Mo2SeTe3, 2D form, uniaxial strain of -0.5% parallel to the shortest primitive vector | hybrid DFT (HSE06) (remark: doubtful) | electron affinity: 3.80 eV
Ga3PSb2 (space group Imm2), -3.6% biaxial strain in (010), no Poisson relaxation | MACE-MPA-0 (machine-learned potential) | lowest Γ-point phonon frequency excluding acoustic modes (imaginary reported as negative): 56.14 1/cm